- Mo substituting for Ni at the coincidence interface of NiAl(110) with O-terminated α-quartz SiO2(0001), substituting for Ni 1.7 Å from the interface plane, one solute atom per 1.74 nm², matched at 15:8 surface cells, rotated by 30°, SiO2 strained by 2.9% and 0.8%: DFT-r2SCAN (remark: not checked against measurements; an idealized interface, with no sites tried inside the SiO2; the partner has distorted) impurity segregation energy with respect to a substitutional lattice site in bulk NiAl (negative if bound) -0.45 eV
- substitutional Cu on the Al site at the NiAl(110)/Ru(0001) coincidence interface, one solute atom per 0.93 nm², matched at 8:15 surface cells, rotated by 30°, Ru strained by -0.2% and -2.2%: DFT-r2SCAN (remark: not checked against measurements; an idealized interface, with no sites tried inside the Ru) E_seg at the most stable segregation site, relative to a substitutional site in bulk NiAl (negative if bound) -0.11 eV
- Zn→Al substitution (Zn in place of Al) at the Σ3 (111)[1-10] symmetric tilt GB in CsCl-structure NiAl, one solute atom per 0.57 nm²: DFT-r2SCAN (remark: not checked against measurements) E_seg at the most stable segregation site, relative to a substitutional site in bulk NiAl (negative if bound) 0.01 eV